Computed values

| Formula | Space group | Theory | Result | lab value |
|---|---|---|---|---|
| rhombohedral ScAl3O6 | R32 | r²SCAN | formation energy -3.39 eV per atom | - |
| triclinic Al3VO6 | P-1 | r2SCAN+U | formation energy -3.15 eV per atom | - |
| Rb4ZnO3 | P-1 | PBE | formation energy -1.17 eV per atom | - |
| rhombohedral AgGeBr3 | R3c | vdW-DF-cx | calculated least direct gap 1.89 eV | - |
| tetragonal Sr3Pd4Pt2Zn6 | I4/mmm | r2SCAN+rVV10 | bulk modulus 92 GPa | - |
| monoclinic Rb2NaMnCl6 | P2_1/c | PBE+U | largest atomic moment 3.94 μB; magnetisation 0.16 T; lead of parallel spins over the best other order 6 meV per magnetic atom | - |
| tetragonal Ti5SiSb2 | I4/mcm | r²SCAN | calculated band gap 0.00 eV | - |
| MgCoH3 | Pm-3m | r²SCAN | density 3.98 g/cm³; energy above competing phases 44 meV/atom; cohesive energy 2.90 eV/atom | - |
| monoclinic ZnMoCl4 | C2/m | r2SCAN+U+rVV10 | calculated least direct gap 3.56 eV | - |
| triclinic Ba2Gd3H13 | P1 | PBE | volume 12.4 Å³ per atom | - |
| cubic Cs2NaCrF6 | Fm-3m | r2SCAN+U | formation energy -3.13 eV per atom | - |
| MnWO4 | P2/c | r2SCAN+rVV10 | density 7.44 g/cm³; energy above competing phases -101 meV/atom; cohesive energy 6.22 eV/atom | density 7.2 g/cm³ |
| monoclinic TlGa2ClF6 | Cm | r²SCAN | electronic permittivity by r2SCAN 2.82 | - |
| triclinic CaYFe3O8 | P1 | r²SCAN | net magnetic moment 0.00 μB per atom | - |
| orthorhombic VNiSi | Pnma | r²SCAN | calculated band gap 0.00 eV | - |
| orthorhombic Ni(NH3)2I2 (diamminenickel(II) iodide) | Imm2 | r2SCAN+rVV10 | largest atomic moment 1.44 μB; magnetisation 0.00 T; lead of parallel spins over the best other order -111.1 meV per magnetic atom | - |